Calculated properties

Calculations on In7GaTe3Se5 in P3m1, trigonal ((0001) in-plane biaxial strain of +3%) with HSE06+D3 yield a strain perpendicular to the (0001) plane of -2.193 %.
Calculations on Au2AlGaO4 in R-3m with HSE06 hybrid DFT yield a computed E_g (direct) of 2.624 eV, a G_VRH of 70.04 GPa, a modulus of elasticity (Hill average) of 186.6 GPa, a stiffness matrix element C11 of 289.8 GPa, a stiffness matrix element C12 of 102.5 GPa and a stiffness matrix element C13 of 106.4 GPa.
Calculations on Y3Sc3RhPbSi in P-6, hexagonal ((0001) in-plane biaxial strain of -1.2%) with r2SCAN meta-GGA yield a volume of 24 Å^3/atom.
With r2SCAN meta-GGA, we obtain for InTiPt6 in P4/mmm (on the lattice of CaTiPt6) a near-Fermi-level density of states (DOS, window half-width ≈ 0.2 eV) of 0.530 states/eV per atom.